WReSTe3 (No. 156) | optB88-vdW | formation energy per atom: -0.04 eV atom⁻¹
PdPtNi6 (No. 123) | PET-OMat-S (machine-learned potential) | formation energy per atom: -0.03 eV atom⁻¹
WReTe4 (No. 187) | r2SCAN (remark: doubtful: it includes the strain energy of another functional's geometry) | formation energy per atom: 0.06 eV atom⁻¹
Fe5Ni (No. 164) | PBE | formation energy per atom: 0.10 eV atom⁻¹
TaTiN (No. 129) | MACE-MPA-0 (machine-learned potential) | formation energy per atom: -0.85 eV atom⁻¹
InBAsSb (Pmm2) | PBE | formation energy per atom: 0.29 eV atom⁻¹
Pd2LiAg3H4 (No. 38) | PBE (remark: doubtful: it includes the strain energy of another functional's geometry) | formation energy per atom: -0.02 eV atom⁻¹
Mn2Zn2Nb2O9 (No. 165) | PBE+U | formation energy per atom: -2.44 eV atom⁻¹
LiAuCuAl (No. 216) | PBEsol | formation energy per atom: -0.33 eV atom⁻¹
Eu2SmCo3In (No. 63) | PBE+U | formation energy per atom: -0.04 eV atom⁻¹
Pb2SnSe4 (No. 40) | PBE | formation energy per atom: -0.43 eV atom⁻¹
SnGe3Si2P8 (Pm) | LDA (remark: doubtful: it includes the strain energy of another functional's geometry) | formation energy per atom: 0.17 eV atom⁻¹